Computed values

Q: What does HSE06 + Boltzmann transport with a constant relaxation time give for cubic Li2PdSb (F-43m, cubic) (r2SCAN-optimized geometry) (remark: the same calculation in r2SCAN missed its lab check on Hall coefficients for a constant mean free path)?
A: The ordinary low-field Hall coefficient R_H at 295 K (negative for electrons) is 2.19 ×10⁻¹⁰ m³/C.

Task: estimate the ωB97M-V//ωB97X-D3(BJ) result for the gas-phase dissociation SiMeI2⁺ → SiMeI⁺ + I (remark: not checked against measurements).
Answer: dissociation energy at 0 K 3.16 eV

Task: estimate the B2GP-PLYP-D3(BJ)//ωB97X-D3(BJ) result for the gas-phase EI fragmentation pathway VO2Cl + e⁻ → VO2 + Cl⁺ + 2e⁻ (remark: not checked against measurements).
Answer: thermochemical threshold at 0 K 17.70 eV

Task: estimate the ωB97M-V/SMD//B3LYP-D4 with no outer waters result for [NbO(NH2OH)(OH)3(H2O)] in aqueous solution (distorted octahedral, singlet, ligand bound by 1 O on N, protonated at amine N; ligand, in any protonation state: hydroxylamine).
Answer: highest occupied molecular orbital (HOMO) energy -10.550 eV, LUMO energy (may be a diffuse state) 0.660 eV, solvation free energy (continuum model) -225.2 kJ/mol and molecular dipole moment 17.60 D

Q: What does ωB97M-V/C-PCM//B3LYP-D4 give for HBr-induced splitting of Ga(OH)2(H2O)-PH2 (GaP model cluster) at its Ga–P bond under aqueous conditions (with 3 extra waters treated explicitly, 1 mol L⁻¹ preassembled etchant, metal first coordinates the incoming group) (remark: this method missed its lab check; in ωB97M-V/SMD it lies below a neighboring minimum, so is no barrier from that side; includes the metal's uptake of water; the metal may hold too few waters)?
A: The ΔG‡ for Ga-P bond cleavage via TS3 measured from the separated reactants at 25 °C is -42.6 kJ/mol.

Task: estimate the HSE06 ΔSCF on r²SCAN+rVV10 geometries result for a Cl atom (in CH3Cl3Ta; bonded to Ta; accepting an H bond from O; one of 3 alike) of the adsorbed product of the step O-TaCl4* + AlMe3 → O-TaMeCl3* + AlMe2Cl (earlier: TaCl5 binds at O-H and loses Cl as HCl) on OH-terminated α-cristobalite SiO2(101) bearing 4.9 single Si–OH groups per square nanometer (areal coverage of 0.61 per square nanometer) (remark: its lab check passed, but had no case like this; the product may have lower forms).
Answer: Cl 2p3/2 binding energy (referenced to the vacuum level of the adsorbate-free surface, calibrated to one measured line) 205.00 eV

Task: estimate the PBE0-D3(BJ) result for the gas-phase reaction GaMe2(NHiPr) → GaHMe2 + HN=CMe2.
Answer: imaginary frequency of the transition state (absolute value) 601 cm-1, length of the C-H bond being cleaved at the first-order saddle point 1.705 Å, length of the Ga-N bond being cleaved at the first-order saddle point 2.064 Å and forming Ga-H bond length in the transition state 1.695 Å

Q: What does DFT-HSE06 give for O interstitial near the SiO2/Si3N4 interface (3.2 Å into the amorphous Si3N4 from interface 1, bonded to 2 Si at charge 0, bonded to 2 Si at charge -2, Fermi level at the VBM of amorphous Si3N4, against O2 molecules) (remark: one site in one model; probably a metastable form; not checked against measurements)?
A: The E^f (q = -1) is 0.97 eV.

Q: What does PBEsol ΔSCF on r²SCAN+rVV10 geometries give for an O atom (in CO; bonded to C) of reacted COS (split into CO (on Cu) and S (on Cu)) on pristine Cu(111) (areal coverage of 1.14 per square nanometer) (remark: not checked against measurements; other products may be lower)?
A: The O 1s CLS vs. C-bonded O in gas-phase COS (WF of the adsorbate-free surface added) is -4.01 eV.

Task: estimate the r²SCAN with semicore states result for an O atom (bonded to 2 In, 1 Ga and 1 Zn at 1.93 to 2.28 Å) in non-crystalline In–Ga–Zn oxide with [In]:[Ga]:[Zn] = 2:1:1 (quenched structure 4, no defects) (remark: such values missed their lab check; a learned potential made the glass).
Answer: ¹⁷O NMR quadrupolar coupling parameter C_Q 2.54 MHz

Q: What does scalar-relativistic r²SCAN give for a neutral Zn atom interacting with a neutral Hf atom in vacuum (lab energies for Hf on stationary Zn, classical scattering off the repulsive wall of the lowest electronic state found) (remark: not checked against measurements)?
A: The S_n at 373 eV is 632 eV Å², the S_n at 1119 eV is 1210 eV Å², the S_n at 3730 eV is 2330 eV Å² and the S_n at 11190 eV is 3940 eV Å².

Q: What does DFT-r2SCAN give for the C-Si pair (C_O–Si_Zr) in monoclinic ZrO2 (P21/c, monoclinic) (charge +2, at a 3-fold site of O, C1 symmetry, atom: the defect's Si, with 4 O and 1 C as neighbours)?
A: The single-atom spring constant k_max along the stiffest direction with all other atoms clamped is 38.0 eV/Å², the intermediate principal value of the onsite force-constant tensor Φ_ii (all other atoms clamped) is 28.5 eV/Å² and the on-site IFC (softest axis, other atoms fixed) is 18.0 eV/Å².

Q: What does LAK on r²SCAN geometries give for a Ga atom (bonded to 4 O; 3.80 Å from the defect) at an O vacancy holding two H (charge 0; as two H on metals; the missing O was bonded to 2 Ga and 1 Zn; nearest metals Ga at 1.8 Å, Zn at 1.9 Å, Ga at 2.2 Å, Zn at 3.2 Å and Ga at 3.2 Å) in amorphous Ga-Zn-O with Ga:Zn = 1:1 (remark: such values missed their lab check; a learned potential made the glass)?
A: The ⁷¹Ga quadrupolar coupling constant C_Q is 13.1 MHz.

Task: estimate the PBE0-D3(BJ)//ωB97X-D3(BJ) result for the gas-phase dissociative ionization e⁻ + Al(Me-amd) → Al + Me-amd⁺ (rearranged) + 2 e⁻ (Me-amd: N,N'-dimethylacetamidinato) (remark: not checked against measurements).
Answer: thermochemical threshold at 0 K 12.43 eV

Task: estimate the r²SCAN on HSE06 geometries result for a Si self-interstitial (Si_i) in 4H-SiC (4H polytype, charge +3, spin 1/2, about C3v symmetry, nucleus: C with 4 Si at 1.89 to 1.91 Å, 2.68 Å from the atom with the most spin, mean of 3 alike) (remark: this charge is never the stable one).
Answer: net unpaired spin inside the atomic Voronoi polyhedron 0.044 electrons

Q: What does DFT-r2SCAN give for a regular In–O linkage near the interface of an amorphous Al2O3 film on a bixbyite In2O3(001) surface (0.6 Å into the bixbyite In2O3 from interface 2, total charge 0, reaction: In-O + H2O → In-OH + H-O) (remark: one path at one site in one model; the reactants have a lower arrangement; only H's modes are counted, with one too many at the saddle; not checked against measurements)?
A: The ZPE correction to the forward barrier (H) is -0.127 eV, the ΔE_ZPE‡ (forward, D) is -0.090 eV, the ZPVE correction to the reverse reaction barrier with H is -0.131 eV, the zero-point contribution to the barrier of the back reaction with deuterium is -0.092 eV, the zero-point vibrational energy (ZPVE) correction to the energy of reaction, with H is 0.004 eV and the ΔZPE of reaction for D is 0.003 eV.